Calculated properties

formula	system	functional	remark	minimum Mn–Se interatomic distance in charge state +2 [Å]
cadmoselite (cadmium selenide)	Mn interstitial (Mnᵢ)	HSE06	this charge state isn't settled	2.60